Computed values

PBEsol ΔSCF on r2SCAN geometries predicts that an O atom (bonded to 3 Zr at 2.06 to 2.11 Å; 4.2 Å into the amorphous ZrO2 from the electrode's outer plane) in a stack of TiN(001)/amorphous ZrO<sub>2</sub>/TiN(001) (remark: atoms' shifts narrowly missed their lab check; one small model of the interface; the stack has a lower, rebuilt form; the shift's zero is unsure by a few tenths of an eV) has an O 1s binding energy shift relative to the average in amorphous ZrO<sub>2</sub> at 3 to 5.5 Å from the metal of 0.27 eV, an initial-state contribution to the O 1s core-level shift relative to the mean line in the amorphous ZrO<sub>2</sub> at 3 to 5.5 Å from the metal of 0.18 eV and a core-hole screening contribution to the O 1s shift with respect to the average line in the amorphous ZrO<sub>2</sub> between 3 and 5.5 Å from the metal of 0.09 eV.